{"compound": "amorphous SiO2 surface model (OH coverage = 4.1 nm⁻²)", "system": "band of the torsion of OH bonded to Si (mixed with the motion of the slab's own bonds; skeletal bend at Si bonded to four O; one mode per cell) at the reacting site before the step O-H* + (O)2Hf(NEtMe)2* → (O)3Hf(NEtMe)* + HNEtMe (earlier: Hf(NEtMe)4 binds at O-H and loses NEtMe as HNEtMe, then the grafted group loses NEtMe as HNEtMe to another O-H), 1.5 nm² cell", "method": "r2SCAN+rVV10", "remark": "one small patch, and a learned potential made the glass; less sure, as it couples to atoms that were held", "share of the assigned vibration in the band [%]": 47}